- Hf5NbRh4 in P4/mmm: vdW-DF2 (remark: doubtful: it includes the strain energy of another functional's geometry) E_f -0.7 eV/atom
- Al3Nb2Rh in P6_3/mmc: PET-MAD-S 1.6 (machine-learned potential) E_f -0.7 eV/atom
- As4Au4S3Se in P1: rev-vdW-DF2 E_f -0.1 eV/atom
- Nb2Rh in I4/mcm: SevenNet-0 (machine-learned potential) E_f -0.3 eV/atom
- Y8In3GaO2 in Pm: PBEsol E_f -1.2 eV/atom
- B4C2Ce2CoIr3 in C222: MACE-MPA-0 (machine-learned potential) E_f -0.6 eV/atom
- HgMgSeTe3Zn2 in P1: PET-MAD-S 1.6+D3(BJ) (machine-learned potential) E_f -0.6 eV/atom
- Al2BaZn in R-3m: r2SCAN+D3(BJ)-ATM E_f -0.2 eV/atom
- Ge4Pd2Sr3 in C2/m: HSE06 (remark: doubtful: it includes the strain energy of another functional's geometry) E_f -0.7 eV/atom
- CaIrTa in P4/nmm: PBEsol E_f -0.4 eV/atom
- Hf2Se7Te3Zr3 in Cm, sheet, number of layers: 1: rVV10 E_f -1.0 eV/atom
- BaGaIn3Mg in P3m1: LDA (remark: doubtful: it includes the strain energy of another functional's geometry) E_f -0.3 eV/atom